- TaPd9Zn2 [P4/mmm], neutral antisite Pd on the Ta sublattice (PdTa), 48-atom cell: r2SCAN average DOS within approximately ±0.4 eV of the Fermi level 0.773 states/eV per atom
- Sc2AuAl3 [P63/mmc], (10-10) surface, 9.3 Å film: PET-OMAD-S (machine-learned potential) surface formation energy 1.38 J m-2
- InSbNb2O8 [C2]: HSE06 (remark: doubtful: the cell and its end members may not have kept one structure) excess enthalpy over a mechanical mixture of C2/c InNbO4 and C2/c SbNbO4 26.52 meV per atom
- Ge2VF8 [C2/m], neutral Ge interstitial (Ge(i)), 33-atom cell, from the pure elements: r2SCAN+D3(BJ) ΔEf -0.34 eV
- YFeGe [I4/mmm], (100) surface, 8.0 Å film: HSE06 (remark: doubtful) work function 3.73 eV
- Pd3Te3Se [Cm]: SG4 average DOS within approximately ±0.4 eV of the Fermi level 0.522 states/eV per atom
- YIr4Ga6(001) [I-42m], 9.2 Å film: HSE06 average DOS within approximately ±0.2 eV of the Fermi level 0.411 states/eV per atom
- Hf3VCN3 [Amm2], neutral vanadium vacancy (Vac(V)), 32-atom cell: PBEsol+DMFT highest long-lived on-site d-electron moment in the paramagnetic (PM) phase 1.696 μB, maximum instantaneous local moment of a d shell 2.320 μB
- GaAl2P3 [P3m1], neutral P vacancy (next to 3 Al and 1 Ga), 24-atom cell, from the pure elements: LDA ΔEf 3.87 eV
- La2ScTiO6(010) [P21/c], 5.7 Å film: PBEsol ionization energy 2.68 eV
- Mn2Fe4MgZnN2 [I4/mmm]: r2SCAN+rVV10 volume per atom 11.6 A^3/atom
- V7Ru [Im-3m], neutral V vacancy (next to 2 Ru and 6 V), 32-atom cell, Ru-rich: PBEsol ΔEf 2.91 eV
- InCu3Au4Sn4 [C2/m]: PET-OMat-S (machine-learned potential) incompressibility 76 GPa
- InMnI3, (110) thin film, about 8 Å thick (on the ordered crystal's own axes), with Br for the outermost I: PBEsol ionization energy 5.64 eV
- SrPdF5 [C2/c], Ir substituting for Pd, 1 in 4: r2SCAN (remark: doubtful: the cells may be in different spin or electronic states, so their differences needn't come from the stated change) lattice parameter a 9.561 angstrom, b lattice parameter 6.603 angstrom, cell parameter along the c axis 8.372 angstrom, mean distance between the dopant and its 6 nearest neighbours 1.974 angstrom, relative change in volume per atom -0.337 %
- MgRuCoGe [F-43m], neutral antisite Ge on the Mg sublattice (GeMg), 32-atom cell: r2SCAN+rVV10 average DOS within approximately ±0.4 eV of the Fermi level 0.352 states/eV per atom
- Ti2SiN [P63/mmc], neutral antisite N on the Si sublattice (NSi), 32-atom cell, from the pure elements: HSE06 (remark: doubtful: it includes the strain energy of another functional's geometry) ΔEf 1.23 eV
- SrCoSeO6(11-20) [P312], 4.9 Å film: HISS net magnetic moment μ 0.33 μB/atom
- WP4(001) [C2/c], 10.9 Å film: rMS-RPBEl average DOS within approximately ±0.2 eV of the Fermi level 0.328 states/eV per atom
- TaW3S2Se6 [P-6m2]: HSE06+D3(BJ) incompressibility 71 GPa
- Ba2AgO4(001) [I4/mmm], 6.4 Å film: r2SCAN+rVV10 (remark: doubtful: the average over energy may be far from the value at the Fermi level itself, and can even change the other way) average DOS within approximately ±0.2 eV of the Fermi level 0.330 states/eV per atom
- Fr2CdSe2 [Ibam], neutral Cd vacancy (VCd), 30-atom cell: PBEsol total magnetization of the cell 2 μB, largest on-site spin moment 0.223 μB
- W2Cr(001) [Cmcm], 10.9 Å film: r2SCAN surface formation energy 3.42 J m-2
- wurtzite MgSe [P63mc], Te substituting for Se, 1 in 18: HSE06@PBE calculated largest eigenvalue gap in the neighborhood of the Fermi level 3.498 eV, calculated HOMO-LUMO gap 3.498 eV [lab value: undoped MgSe (zinc blende, F-43m): band gap 4.05 eV (300 K)]